CoSi₂(111) without adsorbates, its outer trilayer consisting of one Co plane between two Si planes, surface Co atom (bonded to 7 Si; 0.7 Å below the surface's top heavy atom; one of 9 alike)
functional: PBEsol ΔSCF on r²SCAN+rVV10 geometries
remark: its lab check passed, but had no case like this
Co 2p3/2 binding energy shift relative to the substrate peak: -0.29 eV

adsorbate-free Co (0001) facet, surface Co atom (bonded to H and 9 Co, and to As of the adsorbate; 0.1 Å above the adsorbate-free surface's top heavy atom) beside reacted AsH3 (split into As (on Co) and 3 × H (on Co)), coverage 1.19 per nm²
functional: PBEsol ΔSCF on r²SCAN+rVV10 geometries
remark: its lab check passed, but had no case like this; other products may be lower; about the mean of a spin-split line
Co 2p3/2 binding energy shift relative to the substrate peak: -0.15 eV